First-principles data

With RPA@r²SCAN, we obtain for Rb2NaSbO4 (I-4) (remark: doubtful: it includes the strain energy of another functional's geometry) an energy of formation of -1.8 eV/atom.
Calculations on ZrPt6Cu (P4/mmm) (at 8 GPa) with PBEsol+SOC yield a calculated band gap of 0.0 eV.
With MACE-MPA-0+D3(BJ) (machine-learned potential), we obtain for Hg3GeO4 (P1) ((100) biaxial strain, ε = +1.5%) a volume of 18 Å³/atom.
Calculations on AuAl (P21/m) (+1% axial strain in the [001] direction) with HISS yield a volume of 17 Å³/atom.
Calculations on Au8Zn2Al (C2/m) with HSE06 hybrid DFT yield a volume of 17 Å³/atom.
Calculations on AuZn5Ga4 (R-3m) with DFT (PBEsol) (remark: without LO-TO splitting) yield a top optical phonon of 225 cm-1.
Calculations on Mg2ZrTiO6 (P4/mmm) with AM05+U yield a mean electron mass of 0.28 m_e.
With r²SCANh, we obtain for La2PbHfO6 (R3) (fixed La2PbTiO6 cell) a calculated band gap of 4.2 eV.
With DFT (PBEsol), we obtain for TaCo6Cu (P4/mmm) (+2% uniaxial strain along [001]) a net moment of 0.9 μB/atom.
With PBEsol+D3(BJ), we obtain for AgZn2GaSe4 (I-42m) (remark: doubtful: it includes the strain energy of another functional's geometry) an energy of formation of -0.5 eV/atom.
Calculations on Br (Cmce) with HSE06+D3 yield a calculated smallest direct gap of 2.950 eV.
Calculations on NiInSn (F-43m) with DFT (PBEsol) yield a lowest optical phonon at the zone centre (negative if imaginary) of 141.7 cm⁻¹.
With r2SCAN meta-GGA, we obtain for HfZr3Se8 (P-4m2) a density of 6.246 g/cm³, a mean distance to the nearest neighbour of 2.671 Å, a lattice constant a of 4.623 Å, a lattice constant c of 13.48 Å and a mean distance from the Se site to its 2 nearest neighbours of 2.671 Å.
With PET-OMat-S (machine-learned potential), we obtain for CaCuAl4Ge2 (R-3m) a volume of 20 Å³/atom.
With PBEsol+DMFT, we obtain for TaRhCu4 (F-43m) a largest lasting moment of a d shell in the paramagnet of 0.027 μB, a largest instantaneous moment of a d shell of 1.195 μB and a mass enhancement of the quasiparticles of 1.025.
Calculations on USn (R-3m) (+2.4% axial strain in the [0001] direction) with DFT (PBEsol) yield a lowest optical phonon at the zone centre (negative if imaginary) of 55.19 cm⁻¹.